First-principles data

rev-vdW-DF2//r2SCAN+rVV10 gives RuO4 adsorbed on a full inhibitor layer of (dimethylamino)trimethylsilane (bound by SiMe3(NMe2) + H* → SiC3H9* + C2H7N; 2.8 per nm²), less one molecule per cell, on amorphous SiO2 surface with an OH density of 4.1 nm⁻² (surface cell area 1.45 nm²) (remark: not checked against measurements; one patch of a glass that a learned potential made; the slab has a lower form) an E_ads of the molecule (negative = bound) of -0.37 eV.